DFT results

Formula; Space group; System; Theory; Remark; me* [m_e]; observed
Al2Ga5As4P3; #160; -; PBEsol; -; 0.09; -
Zr2AlNaO6; #25; -; r2SCAN; doubtful; 1.22; -
Ti2Au2AlGa; P-4m2; -; MS1; doubtful; 0.74; -
C22H10Cl4N2; #2; at 3 GPa; r2SCAN+D3(BJ); -; 1.31; -
C5H10N10O2; #2; at 0.5 GPa; r2SCAN+D3(BJ); doubtful: the cell isn't fully relaxed; 5.75; -
C2H8ZnN2O4Te2; P21/c; at 8 GPa; r2SCAN; doubtful; 0.89; -
NaAgBaSe2; #67; on the lattice of BaAgCuSe2; r2SCAN; -; 0.20; -
Fr2AsOF5; #107; -1.6% uniaxial strain along [110]; HSE06; -; 0.56; -
C2H2Cl4; #14; -; r2SCAN+rVV10; doubtful; 7.53; -
antifluorite Mg2C; -; -; TASK; -; 0.25; -
AlGaCu2S4; #82; +3% uniaxial strain along [110], other dimensions held; r2SCAN; -; 0.22; -
NbCrBa2O6; #225; -; TASK; "not the ground state; doubtful"; 0.48; -
R-Nb2O5; -; -; LDA; -; 0.53; Nb2O5 (α): electron mass = 4 m_e (oxygen-deficient, n-type, Seebeck effect)
GaInLi2S4; #121; -; SCAN; -; 0.25; -
Ga3Sc5N8; #21; -; PBEsol; doubtful; 0.38; -
C4Cl3CoO4Ge; R3; -; r2SCAN+D3(BJ); -; 2.59; -
β-tridymite SiO2; #194; +1.2% shear strain between [1-100] and [0001]; HSE06; -; 0.60; SiO2 (amorphous): electron mass = 0.5 m_e (film, tunnelling effective mass, thermally grown thin oxide, Fowler-Nordheim tunnelling)
NbSc2SbO8; #65; -; r2SCAN+rVV10; -; 0.85; -
Ge2SeTe; -; two-dimensional (2D) nanosheet, -1.5% uniaxial strain along a shortest lattice vector; HSE12s; -; 0.13; -
InSc2B2N5; #2; -; N12; doubtful; 0.92; -
CdBiO2F; P21/m; -; rev-vdW-DF2; -; 0.98; -
Zn3HgS4; #156; +2% biaxial strain in the (0001) plane, other dimensions held; r2SCAN; -; 0.15; -
HgAgPS2O2; #5; -; PBEsol; -; 0.32; -
GaAgS2; #156; +3% uniaxial strain along [11-20], other dimensions held; LDA; doubtful: the cells may differ in a second way, such as a distortion that only some of them made, so their differences needn't come from the stated change; 0.29; -
C4H12I4N2; #2; at 3 GPa; HISS; doubtful; 1.21; -
SrBaLiO6At; #216; -; MN15-L; -; 0.50; -
MoLiRbO4; #159; -; r2SCAN; doubtful; 4.35; -
C7H6BrN3O4S2; #1; -; r2SCAN+D3(BJ); doubtful; 4.12; -
BiCdCsBr6; #149; -; LDA; -; 0.88; -
GeSe2; #122; +2.4% biaxial strain in the (001) plane; LAK; -; 0.77; -
Pb2BaTe3; #164; +0.5% biaxial strain in the (0001) plane; r2SCAN; -; 0.21; -
MgZn5S6; C222; -; PBEsol+D3; -; 0.18; -